formula; space group; system; functional; remark; result
Pd13Hg3 (1 1 1) surface; No. 38; -; DFT-r2SCAN; -; "H adsorption energy (r2SCAN) -0.72 eV; O adsorption energy (r2SCAN) 1.03 eV; hydrogen adsorption energy minus oxygen adsorption energy with the r2SCAN meta-GGA functional -1.75 eV"
M'-gadolinium orthotantalate; -; -; DFT-r2SCAN; -; "G 74 GPa; tensile modulus 193 GPa"
TiMo4; I4/m; -; DFT-r2SCAN; -; "area-weighted mean surface energy from the Wulff construction 2.96 J/m²; flatness of the crystal's equilibrium form 1; crystal elongation from the Wulff construction 1; Wulff shape sphericity Ψ 0.96; 5 nm particle formation energy 0.243 eV/atom"
calcium monoaluminate; No. 4; -; DFT-r2SCAN; -; total (electronic + ionic) dielectric constant 9
Rh2HfGa; No. 139; -; DFT-r2SCAN; -; volume per atom 15 Å3/atom
Ti5Rh6Ge; No. 10; -; revTPSS; -; "mass density 8.99 g/cc; electronic density of states at the Fermi level N(EF) 0.71 per eV per atom"
BeAl2SiN4; No. 7; ion: Cu, by: interstitial, directions: 1; HSE06 (on a learned potential's structures, which DFT didn't relax again where its forces were small, with any size correction from that potential's own relaxations, and in HSE06's lattice); -; copper interstitial migration energy along the most favorable pathway (HSE06) 0.632 eV
P2-type sodium cobalt oxide; -; -; DFT-r2SCAN; -; "CB to CB+1 separation ΔE at the CBM k-point 0.37 eV; minimum splitting between the top two valence bands near the VBM 0.00 eV; minimum eigenvalue of the hole effective-mass tensor 3.39 m0; maximum eigenvalue of the hole effective-mass tensor 5.36 m0; depth of the highest opposite-spin valence state below the valence band maximum 0.00 eV; energy separation between the highest and second-highest valence bands at the VBM k-point 0.25 eV"
CoIn16Si15O48; P312; -; DFT-HSE06; -; volume per atom 13 Å3/atom
Zr2AlGe; Amm2; (111) surface; DFT-r2SCAN; -; surface energy per unit area 1.7 J/m²
CaBi16Ni7O48; No. 12; -; r2SCAN+U; the magnetic order is undecided; magnetization M 0.0 μB per atom
chalcopyrite silver aluminium telluride (1 0 1) surface; -; -; r2SCAN+rVV10; -; surface energy per unit area 0.5 J/m²
In2GeSiSe6; No. 157; -; G0W0 from r2SCAN (with r2SCAN's spin-orbit coupling added); -; "calculated minimum direct band gap (G0W0+SOC) 1.99 eV; calculated Eg,dir − Eg (G0W0+SOC) 0.26 eV"
MgTiN2; R-3m; -; DFT-r2SCAN; -; "conduction-band density of states effective mass 1.30 m0; valence-band DOS effective mass 1.00 m0; minimum interband spacing to the next-higher band over near-edge electron states 2.33 eV; smallest principal value of the conduction-band effective mass tensor 0.45 m0; electron effective mass in the heaviest direction 0.59 m0; energy of the lowest opposite-spin conduction state above the conduction band minimum 0.00 eV"
Mo2BC; Cmcm; (131) surface; DFT-PBEsol; -; surface energy per unit area 2.7 J/m²
Ba2CuScO4; No. 123; -; r2SCAN+U+rVV10; -; "G 38 GPa; tensile modulus 100 GPa"